crystal & symmetry & system & theory & remark & result \\
\hline
La2ScAlO6 & P21/c & Hg substituting for Al, 1 in 4 & HSE06 hybrid DFT & - & calculated widest gap near the Fermi level 3.612 eV; calculated gap between filled and empty levels 1.040 eV; net spin moment of the cell 1 μB; largest spin moment on one atom 0.294 μB \\
Ag2HgSiSe4 & I-42m, #121 & (100) facet, 5.8 Å slab & r2SCAN meta-GGA & - & ionization potential 5.86 eV \\
Ta2Nb2TiC5 & R3m & Hf substituting for Nb (site 2 of 2), 1 in 8 & r2SCAN meta-GGA & - & lattice constant a 3.151 Å; lattice constant c 38.51 Å; mean distance from the doped site to its 6 nearest neighbours 2.258 Å; change in volume per atom 0.496 % \\
ordered PbCd0.5Hg0.5Sn2Se4 & P2/m, #10 & - & DFT (PBEsol) & - & volume 25.9 Å³/atom \\
NbIr8 & I4/mmm, #139 & - & DFT (PBEsol) & - & density of states within about 0.4 eV of the Fermi level 0.896 states/eV per atom \\
Ta4Mo & R-3m & - & PBEsol+DMFT & - & largest lasting moment of a d shell in the paramagnet 0.086 μB; largest instantaneous moment of a d shell 1.718 μB; mass enhancement of the quasiparticles 1.015 \\
K2S2O5 & P21/m, #11 & (010) facet, 12.3 Å slab & vdW-DF2 & - & electron affinity 2.94 eV \\
delafossite LaCuO2 & R-3m, #166 & Nb_Cu, substitution level 1/8 & HSE06 hybrid DFT & - & calculated widest gap near the Fermi level 0.965 eV; calculated gap between filled and empty levels 0.965 eV; net spin moment of the cell 2 μB; largest spin moment on one atom 1.431 μB \\
Y2FeNiGe4 & Amm2, #38 & (010) facet, 6.1 Å slab & r2SCAN meta-GGA & doubtful: the cells may differ in a second way, such as a distortion that only some of them made, so their differences needn't come from the stated change & work function 4.19 eV \\
ordered Hf0.75Zr0.25C & P4/mmm, #123 & Ta_Hf (site 1 of 2), substitution level 1/12 & HSE06 hybrid DFT & - & substitution energy 0.15 eV \\
Mg4YAg & Pmma, #51 & (001) facet, 7.6 Å slab & DFT-LDA & - & density of states within about 0.2 eV of the Fermi level 0.968 states/eV per atom \\
Ru2IrO6 & P-3m1 & (10-11) surface, 11.2 Å film & r2SCAN meta-GGA & - & density of states within about 0.2 eV of the Fermi level 0.276 states/eV per atom \\
Ga2Al2BP5 & Cm, #8 & - & DFT (PBEsol) & - & volume 18.3 Å³/atom \\
Sc6Ir5Pt & Cmmm, #65 & Sc_Ir (q = 0) (site 1 of 3), 36-atom supercell, referenced to the pure elements & PET-OMAD-S (machine-learned potential) & - & formation energy 2.16 eV \\
IrRh2Al8 & P1, #1 & V_Al (q = 0) (site 6 of 8), 33 atoms per supercell & r2SCAN meta-GGA & - & density of states within about 0.4 eV of the Fermi level 0.315 states/eV per atom \\
ordered Cd0.25Hg0.25Zn0.5Te & Cm, #8 & - & HSE06 hybrid DFT & - & calculated widest gap near the Fermi level 1.245 eV; calculated gap between filled and empty levels 1.245 eV \\
SrCaO2 & P4/mmm & N substituting for O (next to 2 Ca and 4 Sr), 1 in 16 & r2SCAN meta-GGA & - & lattice constant a 3.538 Å; lattice constant c 5.011 Å; mean distance from the doped site to its 6 nearest neighbours 2.533 Å; change in volume per atom 0.633 % \\
SrIr2P2 & P32, #145 & Fe_Ir (site 1 of 2), substitution level 1/18 & M06-SX & - & net spin moment of the cell 1 μB; largest spin moment on one atom 2.424 μB \\
GeSi4C2 & Cm & Sn substituting for Si (site 5 of 8), 1 in 24 & DFT (PBEsol) & - & density of states within about 0.4 eV of the Fermi level 0.236 states/eV per atom \\
V4AgTe8 & F-43m, #216 & - & r2SCAN meta-GGA & - & magnetic moment 0.53 μB/atom \\
PbCd2Te3 & Pmn21, #31 & Cd_Te (q = 0) (next to 1 Cd and 3 Pb), 24 atoms per supercell & DFT (PBEsol) & - & mean outward shift of the defect site's first shell of neighbours 0.276 Å; largest shift of a host atom 0.664 Å \\
RuO2 & P42/mnm & C substituting for O, 1 in 16 & DFT (PBEsol) & - & density of states within about 0.4 eV of the Fermi level 0.673 states/eV per atom \\
layered LiRhO2 & - & Mg_Li, substitution level 1/13 & mBEEF & doubtful: the moment doesn't fit the electron count, so bands are partly filled on this k-mesh & net spin moment of the cell 0.852 μB; largest spin moment on one atom 0.087 μB \\
VCr4Al & F-43m, #216 & neutral vanadium antisite on the Cr site, 24 atoms per supercell & DFT (PBEsol) & - & density of states within about 0.4 eV of the Fermi level 0.644 states/eV per atom \\
ZrTiAs2 & P-3m1 & (11-20) surface, 7.4 Å film & r2SCAN meta-GGA & - & surface energy 1.44 J/m2 \\
HfSi2 & - & (0001) film, about 11 Å thick & HSEsol & - & work function 3.53 eV \\
Zr2AuGe2 & P4/mbm, #127 & (100) facet, 6.8 Å slab & rev-vdW-DF2 & doubtful: it includes the strain energy of another functional's geometry & surface energy 1.72 J/m2 \\
Cs2NaCrF6 & Fm-3m, #225 & V_Cs (q = 0), 40 atoms per supercell & TM & - & net spin moment of the cell 11 μB; largest spin moment on one atom 2.562 μB \\
K2MgZrSe2S2 & P2/m & - & PET-MAD-S 1.6 (machine-learned potential) & - & formation energy -1.66 eV/atom \\
double perovskite LiLa2RuO6 & - & V_La (q = 0), 40-atom supercell, referenced to the pure elements & HSE06 hybrid DFT & not the ground state; doubtful: it includes the strain energy of another functional's geometry & formation energy 12.66 eV \\
β-LiFePO4 & - & - & vdW-DF-C09 & doubtful & calculated widest gap near the Fermi level 0.252 eV \\
Ti4Pt5Zn & P4/mmm & (101) surface, 11.1 Å film & SevenNet-l3i5 (machine-learned potential) & - & surface energy 1.57 J/m2 \\